Calculated properties

PBE+U gives Ag2Ti7Cr2O19 (silver titanium chromium oxide) (C2/m, #12) a formation energy of -2.8 eV per atom.
AM05 gives rock-salt SnSe (Fm-3m) a polycrystalline shear modulus in the Voigt-Reuss-Hill approximation of 32.28 GPa, a Young's modulus (Voigt–Reuss–Hill average) of 80.86 GPa, an elastic constant C11 of 143.1 GPa, an elastic constant C12 of 10.16 GPa, an elastic constant C44 of 18.98 GPa and a Poisson's ratio from the Hill-averaged bulk and shear moduli of 0.253. As measured, SnSe (Pnma) has a shear modulus of 9.7 GPa (ultrasonic pulse echo) and a Poisson's ratio of 0.37 (ultrasonic pulse echo). As measured, SnSe (α, Pnma) has a Young's modulus of 39 GPa.
r²SCAN predicts that CaAgAs (calcium silver arsenide) (P-62m, #189) ((0001)-plane biaxial strain: +1.6%) has a lowest Γ-point phonon frequency excluding acoustic modes (imaginary reported as negative) of 67.85 cm^-1.
PBE gives AgCu2Al intermetallic (Imm2, #44) (uniaxial [001] strain of -2.4%) a calculated bandgap energy of 0.0 eV.